strontium aluminum arsenide Sr₃Al₂As₄ (C2/c, no. 15) | PET-OMAD-S+D3(BJ) (machine-learned potential) | V/N: 25.2 Å^3/atom
LiC₂HO₂ (P-1, no. 2), S-on-O substitution (site 2 of 2), 1-in-16 replacement | DFT (PBEsol) (remark: doubtful: the cell isn't fully relaxed) | calculated largest energy gap near the Fermi level: 1.886 eV | calculated energy separation between the highest filled and lowest empty states: 1.792 eV
AlAs₂In₄P₃ (Imm2, no. 44) | hybrid DFT (HSE06) | calculated VBM–CBM gap: 1.38 eV
tin zirconium niobium sulfide SnZrNb₂S₈ (P3m1, no. 156), neutral S-on-Sn antisite defect, 48-atom supercell, elemental reference states | r²SCAN+D3(BJ) | defect formation energy: 3.03 eV